Simulation summary

monoclinic Co-Fe compound CoFe (Cm) by PBEsol -> magnetic moment 2.16 μB per atom; vs expt.: CoFe (phase not stated): saturation moment per atom 2.4 μB (293 K)
Co2PI (P-6m2), on the lattice of Mn2PI by PBE (remark: doubtful) -> magnetic moment 0.61 μB per atom
tetragonal CsK2Ni2F7 (cesium potassium nickel fluoride) (I4/mmm) by PBE+U -> magnetic moment 0.00 μB per atom
NiO, sheet, +2% biaxial strain in its plane by MS2 -> magnetic moment 0.65 μB per atom
monoclinic Li3InMn2O6 (lithium indium manganese oxide) (C2/m) by r2SCAN -> magnetic moment 0.00 μB per atom
trigonal Co-Ir-Ag-Cu compound CoIrAgCu (P3m1) by PBE (remark: doubtful) -> magnetic moment 0.59 μB per atom
rhombohedral La2FeAlO6 (lanthanum iron aluminum oxide) (R-3), +1.5% biaxial strain in the (0001) plane by PBE (remark: not the ground state) -> magnetic moment 0.50 μB per atom
tetragonal Co-Ni-Cu compound CoNi2Cu2 (I4/mmm) by revPBE -> magnetic moment 0.55 μB per atom